DFT results

We ran rVV10 on C17H10N5O8Te4 (P-1) and found that its atomic volume is 13 Å^3/atom. When ZrWS3Se (Pm) (+4.5% strain applied along the [001] axis) is calculated with GFN1-xTB (tight binding) (remark: doubtful: it relaxed to a cell whose proportions differ from the given one's by over 8%), the atomic volume is 20 Å^3/atom. When Ta5NbC2As2 (Amm2) is calculated with DFT (r2SCAN), the atomic volume is 15 Å^3/atom. We ran rVV10 on CdAsI (P21/m) and found that its atomic volume is 35 Å^3/atom.